Computed values

scandium(III) sulfide (Sc₂S₃) (R3̄), at 1.5 GPa; DFT (PBEsol); volume per atom 21 Å³ per atom
AlAsIn₃N₂P (P1), -1% uniaxial strain along [001]; DFT (PBEsol) (remark: without LO-TO splitting); highest optical phonon frequency at Γ 652 cm⁻¹